Ru(CH₂CHCH₂)₂(cod)(g) + SiH₂Cl₂(g) → Ru(CH₂CHCH₂)(cod)Cl(g) + SiH₂ClCH₂CHCH₂(g), cod: 1,5-cyclooctadiene; ωB97X-D3(BJ); length of the reacting Ru–C bond in the first reactant 2.17 Å; MBO of the reacting Ru–C bond in reactant 1 1.85; Hirshfeld partial charge on the Ru atom of the first reactant 0.40 e; separation between the Si and Cl atoms of the second reactant's reacting bond 2.04 Å; Mayer bond order (MBO) of the reactive Si–Cl bond in the second reactant 1.18; Hirshfeld partial charge on the Si atom of the second reactant 0.35 e